Simulation summary

V_O near the orthorhombic HfO2(100)/amorphous SiO2 interface, 5.9 Å into the amorphous SiO2 from interface 2, at a site bonded to 2 Si by HSE06 hybrid DFT (remark: one site in one model; this method missed its lab check) -> position of the +2/0 level above the valence-band top of orthorhombic HfO2 1.53 eV, (+2/0) transition level below the conduction band minimum of orthorhombic HfO2 4.50 eV, Et − Ev (+2/0), a-SiO2 2.04 eV, trap level (+2/0) below EC of a-SiO2 5.43 eV